Calculated properties

## Ni0.25Cu0.75WO4 in P2/c, random alloy
r²SCAN+U results
remark: The cell didn't keep the structure that is given, since it was strained by 5%, so its values are those of a distorted form
net spin moment: 0.00 μB/atom
volume above Vegard's law: -0.5 %

## tetragonal AuAgMg2 in P4/mmm, #123
r²SCAN results
field gradient Vzz (Ag): -0.19 ×10²¹ V/m²

## orthorhombic SnPt2Ba2 in Immm, #71
r²SCAN results
field gradient Vzz (Pt): 28.8 ×10²¹ V/m²
field gradient's asymmetry (Pt): 0.67

## monoclinic Zn2K2Si8O19 in C2, #5, at a temperature of 300 K
r²SCAN results
lattice thermal conductivity (a): 1.7 W/(m K)
lattice thermal conductivity (b): 1.6 W/(m K)

## rhombohedral TaEuBa2O6 in R-3, #148, at a temperature of 300 K
r²SCAN results
median free path (heat carriers): 2.0 nm
median speed (heat carriers): 1.9 km/s
median lifetime (heat carriers): 1.3 ps

## tetragonal SnAu2Gd2 in P4/mbm, #127
r²SCAN results
quadrupole coupling size (Au): 185 MHz
highest NQR line (Au): 107 MHz

## monoclinic Sn3In2S7 in P2_1/m, #11
r²SCAN + spin-orbit coupling results
remark: The undoped crystal's own electrons and holes change the coefficient by 10 μV/K or more up to 10¹⁸ per cm³ at 600 K and up to 10¹⁹ at 900 K, and the second set's often at heavier doping and lower temperature too. Those values hang on the gap, and on giving electrons and holes the same relaxation time. r2SCAN usually makes a gap too narrow. HSE06 gives these bands a gap of 1.02 eV
undoped Seebeck coefficient (300 K): -245 μV/K

## hexagonal AlAuS2 in P6_3/mmc, #194
r²SCAN + spin-orbit coupling results
undoped conductivity over relaxation time (900 K): 0.00015 ×10¹⁸ per Ω m s

## orthorhombic ZnIrRhV in Pmm2, #25
r²SCAN + spin-orbit coupling results
orbital moments (spins along a, V): 0.008 μB

## Pd3PtB in Imma
r²SCAN results
field gradient Vzz (Pt): 2.89 ×10²¹ V/m²
field gradient's asymmetry (Pt): 0.13

## tetragonal Sr4BaTe5 in I4/mmm, #139
HSE06 + spin-orbit coupling results
undoped carriers of each sign (900 K): 1.8e+14 per cm³

## tetragonal Zn4IrNi15 in P4/mmm, #123, 193Ir Mössbauer effect
r²SCAN results
quadrupole splitting (Ir): -0.45 mm/s
field gradient Vzz (Ir): -2.90 ×10²¹ V/m²
field gradient's asymmetry (Ir): 0.00